DFT results

a free-standing (001) film of 6 cation layers cut from polar orthorhombic (Pca21) ZrO2 (polar axis c, 1×2 cell, with 2 × (OH⁻ added on the positive face and H⁺ added on the negative face), doped with 1 Sn for Zr per 53 Å² cell, dopants in the outermost cation layer at the polarization's negative face) was studied in PBEsol on r²SCAN+rVV10 geometries (remark: not checked against measurements), where its solution energy (taking up rutile SnO2 and giving off monoclinic ZrO2) equals 0.127 eV per Sn.